{"formula": "elementary step Rh(CO)3* + * → Rh(CO)2* + CO* on Rh(111)", "xc": "harmonic transition-state theory on RPBE//rev-vdW-DF2", "log10 of the forward rate constant in s⁻¹ (200 °C)": 12.1, "log10 of the forward rate constant in s⁻¹ (300 °C)": 12.3, "log10 of the forward rate constant in s⁻¹ (400 °C)": 12.5, "log10 of the backward rate constant in s⁻¹ (300 °C, per site at unit coverages)": 10.6}
{"formula": "two-atom system of uncharged N and Zr in free space", "case": "lowest state found, E_int/V_nn, with V_nn the nuclear repulsion energy", "xc": "scalar-relativistic r2SCAN", "remark": "not checked against measurements", "screening function (0.15 Å apart)": 0.345, "screening function (0.2 Å apart)": 0.270, "screening function (0.25 Å apart)": 0.217, "screening function (0.3 Å apart)": 0.172, "screening function (0.35 Å apart)": 0.137, "screening function (0.4 Å apart)": 0.110}
{"formula": "non-crystalline In–Ga–Zn oxide with [In]:[Ga]:[Zn] = 4:2:3", "case": "In atom (bonded to 6 O; 3.69 Å from the defect) at an O vacancy (charge +2; the missing O was bonded to 2 In and 1 Ga; nearest metals In at 2.3 Å, In at 2.3 Å, Ga at 2.4 Å, Zn at 2.6 Å and Zn at 3.4 Å)", "xc": "HSE06 on r2SCAN geometries", "remark": "such values missed their lab check, which had only other elements; a learned potential made the glass", "quadrupole coupling C_Q of ¹¹⁵In [MHz]": -184}
{"formula": "MoO2Cl2 on 4H-SiC(0001) terminated by one H atom per surface Si atom", "case": "undissociated, 1.02 molecules/nm²", "xc": "r2SCAN+rVV10", "shortest nonbonded distance from adsorbate Mo to surface H [Å]": 3.13, "largest change in Mo-O bond length on adsorption [Å]": 0.003, "largest change in Mo-Cl bond length on adsorption [Å]": 0.001}
{"formula": "second transition state in the aqueous oxidation of the Ge-H bond of GeH(GeH3)(OH)-H (a cluster model of germanium) by HO2⁻", "case": "3 further explicit waters, etchant at 1 mol/L, multistep oxidation; at this point: H-O forms, Ge-H breaks and O-O breaks", "xc": "ωB97M-V/SMD//B3LYP-D4", "remark": "probably too high, as this functional overestimates saddles with a long O-O bond", "Ge-H Wiberg bond order (bond to the leaving group)": 0.59, "intrinsic atomic orbital charge on the central Ge [e]": 0.81, "intrinsic atomic orbital charge on the leaving H [e]": -0.03}
{"formula": "a vacancy of S beside a vacancy of S in the same plane in free-standing monolayer SnS (puckered)", "xc": "HSE06", "remark": "the same atoms are lower as another defect; an unsure charge correction; such values missed their lab check", "transition level above valence band (+2/0) [eV]": 0.84, "transition level below conduction band (+2/0) [eV]": 1.39, "transition level relative to the vacuum level (+2/0) [eV]": -4.37}
{"formula": "gaseous RhClBr", "case": "name: bromochlororhodium", "xc": "ωB97M-V//ωB97X-D3(BJ)", "Rh 4d share of the extra electron's orbital in the relaxed anion [%]": 61, "Rh 5s share of the extra electron's orbital in the relaxed anion [%]": 26, "Cl 3p share of the extra electron's orbital in the relaxed anion [%]": 6, "Br 4p share of the extra electron's orbital in the relaxed anion [%]": 6, "root-mean-square radius of the extra electron's orbital in the relaxed anion [Å]": 1.5}
{"formula": "β-Si3N4", "sg": "P63/m", "case": "O on N's site, on the N site with 3 Si neighbours at a mean 1.74 Å, net spin 1 μB at charge -2 and 0 μB at charge -3, in a metastable form at charge -3", "xc": "DD-r2SCAN", "remark": "it has rearranged away from the named sites; one charge is never the lowest (negative U)", "transition level above valence band (-2/-3) [eV]": 5.69, "transition level below conduction band (-2/-3) [eV]": 1.26}
{"formula": "SiHBr3 adspecies on the Si termination of TaSi2(10-12)", "xc": "r2SCAN+rVV10//rev-vdW-DF2", "remark": "the same calculation in rev-vdW-DF2 missed its lab check on binding energies", "harmonic free energy of adsorption at 10 Pa (200 °C) [eV]": 0.78, "harmonic free energy of adsorption at 10 Pa (300 °C) [eV]": 1.04, "harmonic free energy of adsorption at 10 Pa (400 °C) [eV]": 1.29}
{"formula": "two-atom system of uncharged B and As in free space", "case": "lowest state found, E_int/V_nn, with V_nn the nuclear repulsion energy", "xc": "scalar-relativistic r2SCAN", "remark": "not checked against measurements", "screening function (0.1 Å apart)": 0.483, "screening function (0.125 Å apart)": 0.418, "screening function (0.15 Å apart)": 0.362, "screening function (0.2 Å apart)": 0.274, "screening function (0.25 Å apart)": 0.214, "screening function (0.3 Å apart)": 0.173}
{"formula": "two-atom system of uncharged Cs and Ir in free space", "case": "collision treated classically, repulsive wall only, lowest state found, as a function of relative translational energy", "xc": "scalar-relativistic ωB97M-V", "remark": "not checked against measurements", "momentum-transfer cross section (at 100 eV) [Å²]": 5.67, "momentum-transfer cross section (at 300 eV) [Å²]": 3.82, "momentum-transfer cross section (at 1000 eV) [Å²]": 2.25, "momentum-transfer cross section (at 3000 eV) [Å²]": 1.26}
{"formula": "amorphous InGaZnO4", "case": "Zn atom (bonded to 4 O at 1.93 to 2.06 Å), defect-free, quenched sample 1", "xc": "r2SCAN with semicore states", "remark": "such values missed their lab check; a learned potential made the glass", "quadrupole coupling C_Q of ⁶⁷Zn [MHz]": -20.6}
{"formula": "pristine TiN(100) against an amorphous SiO2 surface carrying 4.1 OH groups per nm²", "case": "initial uptake of tricarbonyl(trimethylenemethane)ruthenium after the inhibitor pyridine (100 Pa; a layer with a one-molecule gap in each cell wherever it stays), partial pressure of the precursor: 10 Pa", "xc": "transition-state theory on rev-vdW-DF2//r2SCAN+rVV10 (no better than guessing on published processes)", "remark": "this method missed its lab check on sticking probabilities; first steps on ideal surfaces, not a film's selectivity; one patch of a glass that a learned potential made; the limits are for a further step that takes 1 s or no time; the reference surface relaxed to a lower form; the slab has a lower form; this approach missed its lab check on selectivity; uptake on TiN(100) may be too low", "lower limit of log10 of the uptake rate on TiN(100) over that on SiO2 (250 °C)": -14.4, "lower limit of log10 of the uptake rate on TiN(100) over that on SiO2 (350 °C)": -13.9, "upper limit of log10 of the uptake rate on TiN(100) over that on SiO2 (250 °C)": -12.0, "upper limit of log10 of the uptake rate on TiN(100) over that on SiO2 (350 °C)": -7.5}
{"formula": "BN (boron nitride)", "sg": "F-43m, No. 216", "case": "point defect B_i, charge +2, spin 1/2, about C3v symmetry, nucleus: N with 4 B at 1.57 Å, 2.26 Å from the atom with the most spin", "xc": "DD-PBE0 on HSE06 geometries", "remark": "this charge is never the stable one", "isotropic ¹⁴N hyperfine coupling a [MHz]": 17.2, "axial ¹⁴N hyperfine coupling b (A∥ = a + 2b) [MHz]": 0.48, "quadrupole coupling eQVzz/h of ¹⁴N [MHz]": -0.31, "net spin on the atom (in its Voronoi cell) [electrons]": 0.013}
{"formula": "amorphous In-Ga-Zn oxide (In:Ga:Zn = 4:1:1)", "case": "O atom (bonded to 3 In; 3.50 Å from the defect) at an O vacancy (charge 0; the missing O was bonded to 2 In and 1 Ga; nearest metals In at 1.6 Å, In at 1.8 Å, Ga at 2.8 Å, In at 3.2 Å and In at 3.9 Å)", "xc": "r2SCAN", "remark": "such values missed their lab check; a learned potential made the glass; includes a lasting rearrangement of the glass", "quadrupole coupling C_Q of ¹⁷O [MHz]": 5.60, "field-gradient asymmetry η": 0.48}
{"formula": "Cu", "sg": "Fm-3m", "case": "free-standing 5.06 nm thick (110) film, 40 atomic layers, 300 K, current along [1-10], by projection on atomic spheres", "xc": "r2SCAN", "share of the ballistic conductance carried by surface states (over 75% of their weight within 5 Å of the surface) [%]": 1}
{"formula": "gas-phase dissociation SnMe3(OiPr) → SnMe3 + OiPr", "xc": "PBE0-D3(BJ)//ωB97X-D3(BJ)", "remark": "not checked against measurements", "bond dissociation energy at 0 K [eV]": 3.39}
{"formula": "the aqueous cleavage of the Si-H bond of SiHF2-H by HF2⁻", "case": "3 further explicit waters, etchant at 1 mol/L, associative path", "xc": "r2SCAN-D4/SMD//B3LYP-D4", "remark": "this method missed its lab check", "Gibbs energy barrier at 25 °C (largest rise from the reactants or any minimum reached first) [kJ/mol]": 28.2, "log10 of the Eyring rate per bond in s⁻¹ (25 °C, 1 mol/L of etchant)": 7.8}
{"formula": "interstitial O atom in the vicinity of the a-HfO2/a-InGaZnO4 interface", "case": "1.8 Å into the amorphous HfO2 from interface 1, bonded to 3 Hf at charge +2, bonded to 1 Ga + 2 Hf + 1 In at charge -2", "xc": "TASK", "remark": "one site in one model; the defect moves or rebonds away from this site; not converged with the cell's size; the same calculation in HSE06 missed its lab check", "transition level above valence band of amorphous InGaZnO4 (+2/0) [eV]": 0.46}
{"formula": "reaction Ta(N(CH3)2)(NH)* → Ta(N(CH3)2)* + NH* on N-terminated ε-TaN(10-11)", "xc": "rev-vdW-DF2", "remark": "this method puts whole depositions too far uphill", "reaction energy (each species adsorbed separately) [eV]": 0.30}
{"formula": "LaRhIn", "sg": "P-62m", "case": "r2SCAN structure", "xc": "HSE06 + Boltzmann transport with a constant relaxation time", "remark": "the same calculation in r2SCAN missed its lab check on Hall coefficients for a constant mean free path; a component's sign depends on the scattering that is assumed", "ordinary weak-field Hall coefficient at 295 K (negative if electron-like) (field along a) [×10⁻¹⁰ m³/C]": -3.00, "ordinary weak-field Hall coefficient at 295 K (negative if electron-like) (field along c) [×10⁻¹⁰ m³/C]": -6.71, "ordinary weak-field Hall coefficient at 295 K (negative if electron-like) (averaged over directions) [×10⁻¹⁰ m³/C]": -4.24}
{"formula": "cyclo[C(CH2CH3)(O)CHCHCHCH]_ad → CH3CH2C(O)CHCHCHCH_ad on the (0001) surface of Co", "xc": "rev-vdW-DF2", "C-C distance in the transition state (breaking bond) [Å]": 2.06, "magnitude of the transition state's imaginary frequency (rigid slab) [cm-1]": 188, "net Bader charge on the adsorbate in the transition state [e]": -1.09, "zero-point correction to the forward barrier [eV]": -0.05}
{"formula": "gas-phase dissociative electron attachment e⁻ + AlH(OSiMe3) → AlH⁻ + OSiMe3", "xc": "r2SCAN-D4//ωB97X-D3(BJ)", "remark": "not checked against measurements", "thermochemical threshold energy at 0 K [eV]": 4.00}
{"formula": "amorphous TiO2 with 4.1 OH per nm²", "case": "reaction OH* + BuSH → SBu* + H2O (BuSH = butanethiol), 1.46 nm² cell, gas at 10 Pa", "xc": "transition-state theory on r2SCAN+rVV10", "remark": "this method missed its lab check on sticking probabilities; one patch of a glass that a learned potential made", "log10 of the net rate per site in s⁻¹, ignoring competing reactions (150 °C)": 2.1, "log10 of the net rate per site in s⁻¹, ignoring competing reactions (250 °C)": 2.1, "log10 of the net rate per site in s⁻¹, ignoring competing reactions (350 °C)": 2.1, "log10 of the net rate per site in s⁻¹, ignoring competing reactions (450 °C)": 2.1}
{"formula": "electron-impact ion-pair formation from gas-phase InCl2(PH3) producing InCl2⁻ and PH3⁺", "xc": "PBE0-D3(BJ)//ωB97X-D3(BJ)", "remark": "not checked against measurements", "thermochemical threshold energy at 0 K [eV]": 6.99}
{"formula": "gas-phase reaction LaCl3(NHMe2) → LaCl3 + HNMe2", "xc": "a collision-limit estimate on PBE0-D3(BJ)", "remark": "not checked against measurements", "log10 of an upper bound on the high-pressure rate constant in s⁻¹ (200 °C)": 3.7, "log10 of an upper bound on the high-pressure rate constant in s⁻¹ (300 °C)": 6.3, "log10 of an upper bound on the high-pressure rate constant in s⁻¹ (400 °C)": 8.1}
{"formula": "a-Ga-Zn-O (cation ratio Ga:Zn = 5:1)", "case": "H atom (neighbours Ga at 1.71 Å (which has 4 O), Ga at 1.84 Å (3 O); nearest O at 2.47 and 2.60 Å) at an O vacancy holding one H (charge 0; as H on metal; the missing O was bonded to 3 Ga; nearest metals Ga at 1.7 Å, Ga at 1.9 Å, Ga at 2.1 Å, Ga at 3.4 Å and Ga at 3.5 Å)", "xc": "r2SCAN", "remark": "a learned potential made the glass; it may ionize in a larger cell; this form is never the stable one in HSE06", "net s spin on the atom (in its PAW sphere) [electrons]": 0.039}
{"formula": "bare W(110)", "case": "reaction [C2H5O]* + HfI4 → I* + [C2H5O]HfI3 at a full inhibitor layer of ethanol (bound by EtOH → C2H5O* + ½ H2; 6.7 per nm²), 1.48 nm² cell", "xc": "rev-vdW-DF2//r2SCAN+rVV10", "remark": "not checked against measurements; a lower path may exist; from a constrained structure, not a true saddle", "transition-state energy (relative to the separated reactants) [eV]": 0.29, "activation barrier (from the adsorbed state) [eV]": 0.82}
{"formula": "gas-phase reaction ZnCl(NEt2) → Zn(NEt2) + Cl", "xc": "a collision-limit estimate on PBE0-D3(BJ)", "remark": "not checked against measurements", "log10 of an upper bound on the high-pressure rate constant in s⁻¹ (200 °C)": -32.3, "log10 of an upper bound on the high-pressure rate constant in s⁻¹ (300 °C)": -23.6, "log10 of an upper bound on the high-pressure rate constant in s⁻¹ (400 °C)": -17.6}
{"formula": "H-elimination step cyclo[CH2CH2CH2CH2CH2CH]* → cyclo[CH2CH2CH2CH2CHCH]* + H* on an Mo(111) slab", "xc": "rev-vdW-DF2", "C-H distance in the transition state (breaking bond) [Å]": 1.51, "magnitude of the transition state's imaginary frequency (rigid slab) [cm-1]": 859, "net Bader charge on the adsorbate in the transition state [e]": -0.67, "zero-point correction to the forward barrier [eV]": -0.18}
{"formula": "gas-phase dissociative electron attachment e⁻ + Zr(OMe)2 → Zr(OMe) + OCH3⁻", "xc": "ωB97M-V//ωB97X-D3(BJ)", "remark": "not checked against measurements; a ground state's spin is unsure; spin-contaminated", "thermochemical threshold energy at 0 K [eV]": 3.39}
{"formula": "the gas-phase ion-pair formation e⁻ + Ni(vtms)(CO)2 → Ni(vtms)(CO)⁻ + CO⁺ + e⁻", "case": "vtms: vinyltrimethylsilane", "xc": "ωB97M-V//ωB97X-D3(BJ)", "remark": "not checked against measurements; the double hybrid and the other functionals disagree", "thermochemical threshold energy at 0 K [eV]": 15.05}